Simulation summary

HgPbF6 (space group R-3, No. 148)
functional: DFT-PBEsol
remark: doubtful
mean electronic relative permittivity: 3.208
long-wavelength refractive index (mean over directions): 1.791

Ir3Zn (space group P-6m2, No. 187)
functional: hybrid DFT (HSE06)
lowest optical phonon at the zone centre (negative if imaginary): 72.49 cm⁻¹

WPtCu (space group P-6m2, No. 187)
functional: SCAN+rVV10
volume: 13.7 Å³/atom

B2AsN (space group P-4m2, No. 115), +1.5% (001) biaxial strain
functional: DFT (r2SCAN)
remark: without LO-TO splitting
highest zone-center phonon frequency: 850 cm-1

TaCo2P2 (space group P-3m1)
functional: hybrid DFT (HSE06)
calculated band gap: 0.00 eV

Cd4HgSe5 (space group R3m)
functional: hybrid DFT (HSE06)
remark: without LO-TO splitting
highest zone-center phonon frequency: 197 cm-1

CuBiZrS4 (space group Imma, No. 74)
functional: PET-OMat-S (machine-learned potential)
lowest optical phonon at the zone centre (negative if imaginary): 38.83 cm⁻¹

chalcopyrite magnesium silicon arsenide
functional: TM
formation energy: -0.30 eV/atom